Calculated properties

[PET-OMat-S (machine-learned potential)] cubic CsO₄Cl(1 1 0) surface, 5.7 Å thin film (remark: doubtful: the cells may differ in a second way, such as a distortion that only some of them made, so their differences needn't come from the stated change): E_surf = 0.1 J/m²
[DFT (PBEsol)] HfSiSe(1 0 0) surface (#129), 7.1 Å thin film: electron affinity χ = 4.8 eV
[DFT (PBE)] Mo(1 1 1) surface, 8.1 Å thin film: density of states within about 0.2 eV of the Fermi energy = 0.725 states/eV per atom
[DFT (PBE)] WTa (#65), molybdenum-for-tungsten substitution, x_Mo = 25%: density of states within about 0.4 eV of the Fermi energy = 0.733 states/eV per atom
[DFT (PBE)] ordered WGe₀.₅Si₁.₅ (#38): formation energy = -0.2 eV atom⁻¹
[DFT (r2SCAN)] Al₅Ni(0 0 1) surface (#10), 19.4 Å thin film (remark: doubtful: the cells may differ in a second way, such as a distortion that only some of them made, so their differences needn't come from the stated change): average nearest-neighbor distance ⟨dNN⟩ = 2.591 Å, film thickness (nucleus to nucleus) = 17.92 Å, shortest interatomic distance = 2.517 Å
[LAK] ordered AlAs₀.₅P₀.₅(112̄0) surface (#156), 9.9 Å thin film (remark: doubtful: it includes the strain energy of another functional's geometry): E_surf = 0.9 J/m²
[DFT (LDA)] Ge3Si (P-4m2), (100) surface, 9.9 Å film, hydrogen-capped: E_vac − E_VBM = 4.5 eV
[SevenNet-l3i5 (machine-learned potential)] galena (PbS), neutral vacancy on the lead sublattice, 32-atom supercell, S-rich conditions: E_form = 0.6 eV
[DFT (PBEsol)] CdInSrSb₂ (#156), tin-for-antimony substitution (next to 1 Cd and 3 In), x_Sn = 8.33%: density of states within about 0.4 eV of the Fermi energy = 0.271 states/eV per atom
[DFT (PBE)] ordered Sn₀.₅Si₀.₅C (#156), bismuth-for-tin substitution (site 3 of 3), x_Bi = 11.1%: unit-cell parameter a = 3.354 Å, length of lattice vector c = 16.72 Å, average distance from the dopant site to its 4 nearest neighbors = 2.299 Å, relative variation of the volume per atom = 1.549 %
[DFT (PBE)] ordered BaZr₀.₅Ti₀.₅O₃ (#225), antimony-for-zirconium substitution, on 1 of 4 sublattice sites (remark: doubtful): substitution energy = 7.0 eV
[DFT (PBE)] Pt₂PdLi₂SN₈ (#12): V/N = 11 Å³/atom
[DFT (LDA)] 2H-Ag, substitutional germanium impurity, on 1 of 36 sublattice sites (remark: doubtful: it includes the strain energy of another functional's geometry): substitution energy = -0.1 eV
[DFT (PBE)] Cd₄AgCu₇ (#38): average distance between Ag and its 6 nearest neighbours = 2.621 Å
[DFT (r2SCAN)] In (Im-3m), (001) surface, 11.2 Å film: calculated bandgap energy = 0.0 eV; vs expt.: bulk In (I4/mmm): band gap = 0 eV (a metal, no gap)